N on O's site near the interface of amorphous Al2O3 on bixbyite In2O3(001), 7.2 Å into the bixbyite In2O3 from interface 1 by TASK (remark: one site in one model; shallow levels aren't counted; the defect moves or rebonds away from this site) => stable charge with the Fermi level at the VBM of bixbyite In2O3 4 e